Computed values

According to optB86b-vdW, trigonal Ti-Ta-Ru-Cu compound Ti3Ta3Ru4Cu2 (P-3m1, No. 164) (remark: doubtful: the average over energy may be far from the value at the Fermi level itself, and can even change the other way) has a density of electronic states g(E) within roughly 0.4 eV on either side of the Fermi level of 0.616 states/eV per atom.
At the GGA-PBEsol level, tetragonal magnesium carbide MgC2 (I4/mmm, No. 139) (remark: without LO-TO splitting) shows a highest-frequency Γ mode without LO–TO splitting of 1885 cm^-1.
At the LDA level, V6PtSi (Pm-3) (remark: doubtful: it includes the strain energy of another functional's geometry) shows a ΔE_f of -0.44 eV atom⁻¹.
At the GGA-PBE level, trigonal indium aluminum nitride InAl2N3 (P3m1, No. 156) shows a theoretical density of 4.721 g/cm^3, a mean nearest-neighbor separation of 1.935 Å, a unit-cell edge length a of 3.254 Å, a lattice parameter c of 8.083 Å and an average distance from the In site to its 4 nearest neighbors of 2.123 Å.